Calculated properties

Calculations on a Cs_Ba center in Ba4Sb3 in I-43d (1 in 16) with LAK (remark: doubtful: it includes the strain energy of another functional's geometry) yield a substitution energy of 2.01 eV.
Calculations on a Sc_Hf center in Ba3Hf2O7 in I4/mmm (1 in 4) with WC (remark: doubtful) yield a net spin moment of the cell of 1 μB.